Computed values

Task: estimate the DFT-r2SCAN result for the (100) surface of Sc₂InN₃ (P4/nmm) (9.6 Å thick film).
Answer: electron affinity 3.47 eV

Task: estimate the MVS result for Pd5Au (C2/m).
Answer: density of states within about 0.2 eV of the Fermi level 1.766 states/eV per atom